[r²SCAN] Mn3Co6Ge2Te [Immm]: E_form = -0.17 eV per atom
[HSEsol] LiSrP [P-6m2]: E_form = -1.01 eV per atom
[r2SCAN+U] LiFePdF6 [P312]: E_form = -2.30 eV per atom
[r²SCAN] Na2W5O16 [Fmm2]: E_form = -2.28 eV per atom